Calculated properties

SrMg2PtIn (space group I4mm), neutral Mg-on-Pt antisite, 25-atom cell; r2SCAN meta-GGA; density of states within about 0.4 eV of the Fermi level 0.521 states/eV per atom
SnZn<sub>6</sub>Ag<sub>6</sub> (space group No. 12), Ag-site Cd (site 3 of 3), site fraction 1/12; HSE06 hybrid DFT; substitution energy 0.02 eV
Hg8N4ICl3 (space group P-3m1); SOGGA; formation energy 0.14 eV per atom
luzonite Cu<sub>3</sub>AsS<sub>4</sub>, As-site Li, site fraction 1/4; N12 (remark: doubtful: it includes the strain energy of another functional's geometry); substitution energy 0.32 eV
GeSi<sub>8</sub>C (space group No. 8); r2SCAN meta-GGA; lattice constant a 19.36 Å; lattice constant b 3.696 Å; lattice constant c 5.234 Å
MnGa12 (space group Im-3), (001) surface, 7.5 Å film; DFT (PBEsol); mean distance to the nearest neighbour 2.637 Å; distance between the film's outermost nuclei 6.379 Å; shortest distance between two atoms 2.613 Å
FePd2Cu (space group I4/mmm), (100) surface, 7.8 Å film; TASK; work function 4.05 eV
Cu<sub>2</sub>Sc<sub>2</sub>Sr<sub>3</sub>O<sub>5</sub>Se<sub>2</sub> (space group No. 139), neutral vacant O site (4-fold site), 28-atom supercell, elemental reference states; r2SCAN+D3(BJ)-ATM; formation energy 6.87 eV
ordered Hf<sub>0.25</sub>Zr<sub>0.25</sub>Ti<sub>0.5</sub>SSe (space group No. 12); DFT-LDA (remark: doubtful: it includes the strain energy of another functional's geometry); formation energy -1.46 eV per atom
MoW<sub>2</sub>Ta<sub>3</sub> (space group No. 156), (11-20) face, slab thickness = 4.6 Å; rev-vdW-DF2 (remark: doubtful: it includes the strain energy of another functional's geometry); surface energy 3.11 J/m²
Rb2AgBiCl6 (space group I4/m); DFT (PBEsol); hole mass (harmonic mean over directions) 0.489 m_e
Al<sub>3</sub>Au<sub>4</sub> (space group No. 139), (110) face, slab thickness = 12.2 Å; HSE06 hybrid DFT; calculated band gap 0.00 eV
ordered In<sub>0.75</sub>Ga<sub>0.25</sub>As<sub>0.625</sub>Sb<sub>0.375</sub> (space group No. 6), As-site Sn (site 3 of 5), site fraction 1/10; r2SCAN meta-GGA; substitution energy 1.11 eV
Ag<sub>2</sub>GeS<sub>2</sub>Se (space group No. 36), (100) face, slab thickness = 17.7 Å; DFT (PBEsol); electron affinity 4.59 eV
MnRhPt6 (space group I4/mmm), neutral Pt vacancy (site 1 of 2), 32-atom cell; DFT (PBEsol); mean outward shift of the defect site's first shell of neighbours -0.054 Å; largest shift of a host atom 0.067 Å
AuLiP<sub>2</sub> (space group No. 12), (010) face, slab thickness = 14.5 Å; r2SCAN meta-GGA; work function 5.01 eV